Computed values

Compound; Symmetry; System; Functional; Remark; Ionization potential [eV]
CaTiF6; C2/m; (100) surface, 12.3 Å film; PBEsol; -; 9.23
Ba2Zn2SiSn(11-20); P-6m2; slab thickness = 6.7 Å; HISS; -; 3.47
MoTlOI4; C2; 2D form, 2-layer; HSE06; not the ground state; 6.15
LiAlP2S6; -; Se substituting for P in a sheet, 1 in 8; optB88-vdW; doubtful; 5.43